When a surface Hf atom (bonded to 6 O, and to O of the adsorbate; 1.6 Å below the adsorbate-free surface's top heavy atom) beside the adsorbed product of the step O-H* + O-AlMe(OiPr)* → (O)2Al(OiPr)* + CH4 (earlier: AlMe2(OiPr) monomer binds at O-H and loses Me as CH4) on (1̄11)-oriented monoclinic HfO₂ after surface hydroxylation (2.3 × 10¹⁴ terminal and 2.3 × 10¹⁴ bridging OH groups/cm²) (coverage 0.76 per nm²) is calculated with PBEsol ΔSCF on r2SCAN+rVV10 geometries (remark: its lab check passed, but had no case like this; its calibration, in a metal, may not carry over; the product may have lower forms; less sure for a transition metal in a compound), the Hf 4f7/2 BE (vs. E_vac of the adsorbate-free surface, one-point calibration to experiment) is 21.20 eV.

We ran r2SCAN ΔSCF on r2SCAN+rVV10 geometries on a Hf atom (bonded to 4 Cl and H) of intact adsorbed HfCl4 on H–Ge(100)(2×1) with one Ge–H bond per dimer atom (coverage 0.78 per nm²) (remark: its lab check passed, but had no case like this; its calibration, in a metal, may not carry over; less sure, as electrons probably drifted into a level that the hole pulls down; less sure for a transition metal in a compound) and found that its Hf 4f7/2 BE (vs. E_vac of the adsorbate-free surface, one-point calibration to experiment) is 22.27 eV.